Calculated properties

Calculations on the gas-phase electron-impact ion-pair formation e⁻ + (GaI<sub>3</sub>)2 → GaI<sub>3</sub>⁺ + GaI<sub>3</sub>⁻ + e⁻ with B2GP-PLYP-D3(BJ)//ωB97X-D3(BJ) (remark: not checked against measurements) yield a 0 K thermochemical limit for the reaction of 8.17 eV.
With scalar-relativistic r2SCAN, we obtain for a free pair of neutral phosphorus and xenon atoms (lowest state found, impact parameter b = 0, vs. E<sub>cm</sub>) (remark: not checked against measurements) a minimum interatomic separation R<sub>min</sub> in a collision at 1000 eV of 0.576 Å and a minimum interatomic separation R<sub>min</sub> in a collision at 3000 eV of 0.3857 Å.
With RPBE//r2SCAN+rVV10, we obtain for the ligand transfer O* + SF4 → O-SF3* + F*, which hands F to a top Hf atom (originally bonded to 6 O) on bare monoclinic HfO2(-111) (1.31 nm² cell) (remark: not checked against measurements) a reaction energy from the separated reactants to the product of -0.81 eV and a reaction energy relative to the separated reactants, at the most favorable site found of -0.86 eV.
With r²SCAN, we obtain for Ti substituting for Si at the metastable form of the coincidence interface of C54 TiSi2(001) with N-terminated wurtzite AlN(000-1) (substituting for Si 3.0 Å from the interface plane, one antisite atom per 0.79 nm², matched at 4:9 surface cells, rotated by 0.1°, AlN strained by 2.5% and 1.9%, with a the shortest axis and c the longest) (remark: not checked against measurements; an idealized interface, with no sites tried inside the AlN; the clean interface may be only metastable) a solute segregation energy, referenced to a substitutional site in bulk TiSi<sub>2</sub> (negative values favour segregation) of -1.21 eV.
Calculations on an O atom (bonded to 2 Ga and 1 Zn at 1.84 to 1.99 Å) in non-crystalline In–Ga–Zn oxide with [In]:[Ga]:[Zn] = 1:4:1 (defect-free quenched configuration #2) with r2SCAN with semicore states (remark: such values missed their lab check; a learned potential made the glass) yield a C_Q(¹⁷O) of 5.60 MHz.
Calculations on the reaction Ru(MeCp)2* → Ru(MeCp)* + (MeCp)* on Ru(0001) with RPBE//rev-vdW-DF2 (remark: the saddle is mainly another motion than the bond's breaking; the reactant is unbound in this method, so this means little) yield a barrier height from the adsorbed reactant to the transition state of 1.43 eV.
With GGA-PBEsol, we obtain for substitutional S (Mo site) at the 1/2⟨111⟩ dislocation of screw character in cubic Mo [Im-3m, no. 229] (b = 1/2⟨111⟩, ξ ∥ ⟨111⟩, defect repeated periodically every 8.1 Å along the line) (remark: the same calculation in r2SCAN missed its lab check in other metals) a segregation energy to the dislocation, sign chosen so that positive means attraction of 1.04 eV.
With transition-state theory on RPBE//r2SCAN+rVV10, we obtain for the etch step (*Si)3SiH + HF(g) + NH3(g) → (*Si)3SiF + H2(g) + NH3(g) (HF replacing H, with NH3 as the proton's relay) on Si(111), with one H on each top Si atom (1.15 nm² cell) (remark: r2SCAN+rVV10 missed its lab check on barriers) a log10 of the rate constant (s⁻¹) from the adsorbed state at 25 °C of -6.1 and a log10 of the rate constant (s⁻¹) from the adsorbed state at 250 °C of 1.2.
Calculations on a Zn atom (bonded to 4 O; 3.91 Å from the defect) at interstitial H (charge -1; as a hydroxyl; nearest metals Zn at 2.3 Å, Zn at 2.4 Å, Zn at 2.5 Å, In at 2.8 Å and Zn at 3.0 Å) in non-crystalline In-Zn oxide of metal composition In:Zn = 1:2 with LAK on r2SCAN geometries (remark: such values missed their lab check; a learned potential made the glass; metals trap two of the electrons, and in HSE06 such forms are almost never as stable as charge +1) yield a ⁶⁷Zn quadrupole coupling constant (C_Q) of 23.6 MHz.
With ωB97M-V/C-PCM//B3LYP-D4, we obtain for the aqueous cleavage of the Si-O bond of Si(CH3)3-OSiH3 (a cluster model of a low-k organosilicate) by H2O2 (keeping its O-O bond) (associative pathway, 3 additional explicit waters, etchant concentration 1 mol/L) (remark: this method missed its lab check; the change with temperature is unreliable) a log10 of the Eyring rate constant per bond (s⁻¹) at 80 °C and 1 M etchant of -10.9.
With r2SCAN+rVV10, we obtain for the reaction SiH4(g) + Cl* → H* + SiH3Cl(g) (exchange with a surface group; the two bonds swap partners) at a surface Ge atom next to Ge on Cl-covered Si(001)-2×1 (2.36 nm² cell) (remark: not checked against measurements; a higher saddle may lie on the way; includes a rearrangement after desorption; other bonds change too; the saddle covers only a later part of the step) an overall reaction barrier, maximum energy rise from any state to a subsequent state, including product desorption of 1.37 eV.
With r2SCAN-D4//ωB97X-D3(BJ), we obtain for the gas-phase dissociative ionization e⁻ + C6F6 → C6F5⁺ + F + 2 e⁻ (parent molecule: hexafluorobenzene) (remark: a ground state's spin is unsure) a 0 K thermochemical limit for the reaction of 14.46 eV.
With r2SCAN-D4/SMD//B3LYP-D4, we obtain for the Zr-O bond-breaking reaction in wet etching of Zr silicate by aqueous HCl (cluster model Zr(OH)<sub>3</sub>-OSi(OH)<sub>3</sub>) (microsolvated by 3 additional H2O, c(preassociated etchant) = 1 mol/L, entering ligand first adds to the metal center) (remark: this method missed its lab check; includes the metal's uptake of water; the metal may hold too few waters; forms with a further bridge, which can be much lower, were left out) a reactant-complex free energy at 25 °C, referenced to the free reactants of -71.8 kJ mol⁻¹, a Gibbs free energy of the first transition state (Zr-Cl bond formation) relative to the separated reactants at 25 °C of -36.6 kJ mol⁻¹, a relative free energy ΔG of IM1 at 25 °C (bond still intact, new ligand other than water at the metal centre, separated reactants taken as zero) of -67.0 kJ mol⁻¹, a G<sub>rel</sub> of the 2nd TS (H transfer, 25 °C, reference: reactants at infinite separation) of -37.7 kJ mol⁻¹, a G<sub>rel</sub> of intermediate 2 after coordination of a new non-water ligand to the metal and before bond cleavage (25 °C, reference: separated reactants) of -31.6 kJ mol⁻¹ and a relative Gibbs energy of the post-reaction complex (25 °C, separated reactants as zero) of -44.1 kJ mol⁻¹.
With B2GP-PLYP-D3(BJ)//ωB97X-D3(BJ), we obtain for the gas-phase dissociative ionization e⁻ + ReOF2 → ReOF + F⁺ + 2 e⁻ (remark: not checked against measurements) a 0 K thermochemical limit for the reaction of 22.86 eV.
Calculations on boron incorporated on the silicon sublattice (B<sub>Si</sub>) in quartz (O<sub>2</sub>Si) [P3<sub>2</sub>21, no. 154] (charge +1, spin 1, about C2 symmetry, nucleus: B with 4 O at 1.41 to 1.47 Å, part of the defect, 1.47 Å from the atom with the most spin) with PBEsol on HSE06 geometries (remark: a lower, rearranged state exists; HSE06, which gave the structure, may spread the hole too far) yield an isotropic ¹¹B hyperfine coupling constant of -12.1 MHz, a ¹¹B anisotropic hyperfine constant b (A∥ = a + 2b) of 0.94 MHz, a ¹¹B quadrupolar coupling constant C<sub>Q</sub> of -0.58 MHz and a site spin magnetisation (Voronoi-cell integration) of -0.020 electrons.
With rev-vdW-DF2, we obtain for Ni(Me-amd)2 adsorbed on Ni/Si-terminated NiSi(111) precovered with 2.6 Si per nm² (1.54 nm² cell, Me-amd: N,N'-dimethylacetamidinate) (remark: the surface itself rearranges) a shortest Ni–Si bond length between adsorbate and surface of 2.19 Å, a shortest Ni(adsorbate)–Ni(surface) bond length of 2.55 Å, a shortest N–Si bond length between adsorbate and surface of 1.80 Å, a largest Ni-N bond length inside the adsorbate of 1.98 Å, a largest C-N bond length inside the adsorbate of 1.47 Å and an intra-adsorbate C–C bond length of 1.50 Å.